Computed values

near-interface V_O, SiO2 on the polar faces of GaN, SiO2/GaN interface #2 (N-polar, (000-1)), 5.9 Å on the amorphous SiO2 side, bonded to 2 Si
functional: DFT-r2SCAN
remark: one site in one model; shallow levels aren't counted; includes a wider rearrangement of the stack
most stable defect charge state with the Fermi energy at the valence-band maximum of GaN: 2 e
lowest-energy charge state with the Fermi level at the GaN CBM: 0.00 e